formula	space group	system	theory	result
CoNi3Si4	Pm	keeping the PtNi3Si4 lattice	DFT (LDA)	N(E) within ~0.2 eV of E_F 0.329 states/eV per atom
Mg2O3Zn	I4/mmm	biaxially strained by +1.5% in the (001) plane	DFT-PBE	calculated minimum direct band gap 3.044 eV
Hf2O9SnSr3	P-3m1	biaxially strained by -0.8% in the (0001) plane	DFT-PBEsol	electron effective mass 0.39 m_0
ordered GaSb0.5As0.5	C2/m	-	DFT-PBEsol	cell volume per atom 25.8 Å^3/atom
Au3BiIn2	C2/m	-	DFT-PBE	cell volume per atom 23.6 Å^3/atom
Na2BiVO6	R3	-	hybrid DFT (HSE06)	calculated E_gap 1.93 eV
Co3Fe4Ni	Im-3m	uniaxial [111] strain of -1%	MEAM (force field)	cell volume per atom 11.5 Å^3/atom
InAlPSb	R3m	-2% biaxial strain in the (0001) plane	DFT (r2SCAN)	E_strained − E_unstrained 9.478 meV per atom; direction-averaged in-plane stress σ_ip (positive for tension) -2.837 GPa